Crystal & Space group & System & Method & Result \\
\hline
poitevinite (CuSO4·H2O) & - & - & r2SCAN & vibrational Helmholtz free energy at 50 K 140 meV/atom; vibrational Helmholtz free energy at 100 K 139 meV/atom; vibrational Helmholtz free energy at 200 K 131 meV/atom; vibrational Helmholtz free energy at 298 K 119 meV/atom; vibrational Helmholtz free energy at 600 K 52 meV/atom; vibrational Helmholtz free energy at 1000 K -83 meV/atom \\
F3 Na1 O8 Pr2 S2 & C2/c, #15 & at 300 K & r2SCAN & κL,a 1.4 W m-1 K-1; lattice thermal conductivity along [010] 1.7 W m-1 K-1; lattice thermal conductivity along [001] 2.0 W m-1 K-1 \\
ordered TiGe0.5Si1.5 & Pmmn, #59 & - & r2SCAN & αa (300 K) 10.3 ppm/K; thermal expansion coefficient along the b axis at 300 K 7.6 ppm/K; c-axis CTE at 300 K 11.0 ppm/K \\
Ba2 Ga1 O5 Sc1 & Imma, #74 & n-type carriers & HSE06 with spin–orbit coupling & absolute Seebeck coefficient S(T = 300 K) at doping level N = 1e+18 cm⁻³ -425 μV/K; absolute Seebeck coefficient S(T = 300 K) at doping level N = 1e+19 cm⁻³ -233 μV/K; absolute Seebeck coefficient S(T = 300 K) at doping level N = 1e+20 cm⁻³ -81 μV/K; absolute Seebeck coefficient S(T = 300 K) at doping level N = 1e+21 cm⁻³ -20 μV/K \\